α-cristobalite SiO2(101) surface with 4.9 single silanol groups per nm², C atom (in CH3Cl3MoO; bonded to 3 H and O) of the adsorbed product of the step O-MoCl4* + MeOH → O-MoCl3(OMe)* + HCl (earlier: MoCl5 binds at O-H and loses Cl as HCl), surface coverage 0.61 nm⁻² by r2SCAN ΔSCF on r2SCAN+rVV10 geometries (remark: its lab check passed, but had no case like this; the product may have lower forms) => E_B(C 1s) (adsorbate-free surface E_vac = 0, calibrated to one experimental line) 292.46 eV
a-InGaZnO4 obtained at a quenching rate of 3 K ps⁻¹, O atom (bonded to 1 In, 1 Ga and 2 Zn; 2.83 Å from the defect) at an O vacancy holding two H (charge +2; as one H on metal and a hydroxyl; the missing O was bonded to 3 In and 1 Zn; nearest metals In at 2.1 Å, In at 2.1 Å, In at 2.6 Å, Zn at 2.7 Å and Ga at 3.2 Å) by r²SCAN (remark: such values missed their lab check; a learned potential made the glass) => C_Q(¹⁷O) 2.40 MHz, EFG asymmetry parameter η 0.84
gaseous ZrO(OH)⁻, singlet, anion of: hydroxooxozirconium by PBE0-D3(BJ)//ωB97X-D3(BJ) => electronic energy difference (triplet minus singlet) 0.36 eV
atomic H adsorbed on hydroxylated monoclinic ZrO2(-111), with 4.5 bridging OH per nm², coverage of 0.75 nm⁻² by HSE06-D3//r2SCAN+rVV10 (remark: not checked against measurements; a bond of the surface opens) => E_ads (negative for stable adsorption) -1.13 eV, E_ads (vs. ½ H2) 1.14 eV
a-HfO2 with 6.7 OH/nm², reaction O-H* + Ti(OiPr)4 → O-Ti(OiPr)3* + iPrOH (first ligand exchange), 1.19 nm² slab cell by transition-state theory on ωB97M-V//r2SCAN+rVV10 (remark: r2SCAN+rVV10 missed its lab check on barriers; crowded by its periodic images; one patch of a glass that a learned potential made; the products lie above the transition state) => log₁₀ of the first-order rate constant for reaction from the adsorbed state, in s⁻¹, at 100 °C 4.7, log₁₀ of the first-order rate constant for reaction from the adsorbed state, in s⁻¹, at 200 °C 6.3, log₁₀ of the first-order rate constant for reaction from the adsorbed state, in s⁻¹, at 300 °C 7.3, log₁₀ of the first-order rate constant for reaction from the adsorbed state, in s⁻¹, at 400 °C 8.0
gas-phase reaction Fe(CO)4(PH3) → Fe(CO)4 + PH3 by ωB97M-V//PBE0-D3(BJ) (remark: this method missed its lab check; unsure, as CCSD(T) disagrees; a ground state's spin is unsure) => reaction enthalpy for bond cleavage at 298 K 115.6 kJ/mol, free energy change ΔG for the reaction at 298 K, 1 bar 62 kJ/mol, free energy change ΔG for the reaction at 500 K, 1 bar 25 kJ/mol, free energy change ΔG for the reaction at 700 K, 1 bar -12 kJ/mol
elemental silicon-I, substitutional Nb, total magnetization (μB): 0 for q = +1, 1 for q = 0 by r²SCAN (remark: one vibration describes it poorly; such barriers missed their lab check, and real ones can be far lower) => classical hole-capture energy barrier from the crossing of the configuration-coordinate curves, initial charge 0 0.18 eV, ΔE_b for h⁺ capture (Marcus), initial charge state 0 0.01 eV
Mo(110) slab with a p(2×1) array of O adatoms in threefold-coordinated hollows (½ monolayer), surface Mo atom (bonded to O and 10 Mo, and to F of the adsorbate; 1.1 Å below the adsorbate-free surface's top heavy atom) beside intact adsorbed HfF4, surface coverage 0.89 nm⁻² by RPBE ΔSCF on r2SCAN+rVV10 geometries (remark: its lab check passed, but had no case like this) => Mo 3d5/2 BE (vs. E_F, one-point calibration to experiment) 228.09 eV, E_B(Mo 3d5/2) − E_B(substrate Mo 3d5/2) 0.19 eV
acetone adsorbed on Ru(0001), with a quarter layer of O in hcp hollows (2×2), intact molecule, surface coverage 0.99 nm^-2 by r2SCAN+rVV10 (remark: not checked against measurements) => E_ads (negative for stable adsorption) -1.26 eV
beta-trisilicon tetranitride, interstitial P atom by HSE => nearest-neighbour P–N distance, charge state +2 1.91 angstrom, nearest-neighbour P–N distance, charge state +1 1.88 angstrom, nearest-neighbour P–N distance, charge state 0 1.90 angstrom, nearest-neighbour P–N distance, charge state -1 1.99 angstrom, nearest-neighbour P–Si distance, charge state -3 2.27 angstrom
amorphous Al2O3 with 7.2 OH per nm², reaction [C4H7O2]* + MoCl5 → Cl* + [C4H7O2]MoCl4* at a full inhibitor layer of butanoic acid (bound by nPrCOOH + OH* → C4H7O2* + H2O; 4.5 per nm²), 1.11 nm² cell, gas at 10 Pa by transition-state theory on r2SCAN+rVV10 (remark: not checked against measurements; from a constrained structure, not a true saddle; in the adsorbed product the ligand only bridges to the surface; one patch of a glass that a learned potential made; the constraint may raise the top; the product can fall back, so it assumes a further step that takes 1 s; the slab has a lower form; with estimated vibrations) => lg(r_net / s⁻¹) per site, competing pathways excluded, T = 250 °C -8.5, lg(r_net / s⁻¹) per site, competing pathways excluded, T = 400 °C -10.1, lg(r_net / s⁻¹) per site, competing pathways excluded, T = 550 °C -11.1
cubic rocksalt (B1) GaN doped with hafnium on 6.25% of the cation sites, charge-balanced by vacancies on 2.08% of the cation sites, 0 GPa, Ga44Hf3N48 quasirandom supercell, single configuration by HSE06 on r2SCAN+rVV10 geometries (remark: this method missed its lab check) => theoretical band gap (counting any defect levels) 1.9 eV
Li + Tl system (two neutral atoms in free space), lowest-lying state found, unrestricted orbitals by scalar-relativistic ωB97M-V (remark: unlike r2SCAN's) => net unpaired electron count at an internuclear distance of 2.4 Å 0.00
P21/c monoclinic phase of ZrO2 with Ti dopants occupying 12.5% of cation sites, epitaxially strained to the (001) plane of the polar phase at 0% biaxial strain, in its own lowest-energy orientation, single Zr28Ti4O64 SQS by r²SCAN (remark: not checked against measurements) => pseudocubic short-axis length 5.030 angstrom, intermediate pseudo-cubic cell parameter 5.259 angstrom, maximum pseudocubic lattice parameter 5.295 angstrom
amorphous indium gallium zinc oxide with an atomic ratio of In:Ga:Zn = 1:1:2, O atom (bonded to 2 In and 2 Ga; 3.09 Å from the defect) at an O vacancy holding one H (charge -1; as H on metal; the missing O was bonded to 2 Ga and 1 Zn; nearest metals In at 1.8 Å, Zn at 2.1 Å, Ga at 2.7 Å, In at 3.0 Å and Ga at 3.1 Å) by LAK on r2SCAN geometries (remark: such values missed their lab check; a learned potential made the glass; it may ionize in a larger cell; metals trap two of the electrons, and in HSE06 such forms are almost never as stable as charge +1) => C_Q(¹⁷O) 1.57 MHz
wurtzite GaN doped with 33.3% La on the cation sites, (0001) film, biaxial strain ε = -1%, one Ga32La16N48 quasirandom cell, no domain walls by r2SCAN+rVV10 => e33 (clamped-ion) -1.05 C/m2, internal-strain term of e33 1.71 C/m2, frozen-ion elastic constant C33 315 GPa